orthorhombic KSbClF$_{3}$ [No. 61] by r2SCAN meta-GGA -> Froehlich coupling parameter of the electron polaron 10.3
10H-SiC [P3m1] by r2SCAN meta-GGA -> Froehlich coupling parameter of the electron polaron 0.408, electron polaron binding energy 50 meV, electron polaron effective mass 0.57 m_e, valence-band Fröhlich constant 0.667, E$_{b}$ (hole polaron) 81 meV
orthorhombic BeGeAsP [No. 24] by r2SCAN meta-GGA -> Froehlich coupling parameter of the electron polaron 0.107, electron polaron binding energy 4.6 meV, electron polaron effective mass 0.40 m_e, polaron-renormalized hole effective mass 0.37 m_e
tetragonal Ga$_{2}$BiS$_{4}$ [No. 126] by r2SCAN meta-GGA -> Froehlich coupling parameter of the electron polaron 3.64, electron polaron binding energy 108 meV
orthorhombic AuCsF$_{4}$ [No. 71] by r2SCAN meta-GGA -> Froehlich coupling parameter of the electron polaron 15.2
trigonal Sc$_{4}$Y$_{2}$S$_{9}$ [No. 165] by r2SCAN meta-GGA -> Froehlich coupling parameter of the electron polaron 2.28, electron polaron binding energy 106 meV, electron polaron effective mass 2.9 m_e, polaron-renormalized hole effective mass 1.0 m_e
orthorhombic Al$_{8}$SiO$_{14}$ [No. 26] by r2SCAN meta-GGA -> Froehlich coupling parameter of the electron polaron 2.22, electron polaron binding energy 208 meV, electron polaron effective mass 1.1 m_e